the surface reaction H2(ads) → 2 H(ads) on Ir(211) with 2.2 preadsorbed EtCp ligands per nm² (in-plane cell area 1.82 nm²) was studied in harmonic transition-state theory on RPBE//rev-vdW-DF2 (remark: any barrier to entering the layer is left out; the saddle is mainly another motion than the bond's breaking), where its base-10 logarithm of the reaction probability per incident gas molecule at 300 °C, if not blocked by the layer equals -3.7. Within harmonic transition-state theory on RPBE//rev-vdW-DF2, the reaction Ru(cymene)(chd)* → Ru(cyclo[CH2CHCHCHCHCH])(cymene)* + H* on Ru(0001) precovered with 5.0 O per nm² (1.59 nm² cell, chd: 1,3-cyclohexadiene, cymene: p-cymene) (remark: any barrier to entering the layer is left out; may be too fast, as any rise to the separated fragments isn't counted) is found to have a base-10 logarithm of the reaction probability per incident gas molecule at 300 °C, if not blocked by the layer of -19.1.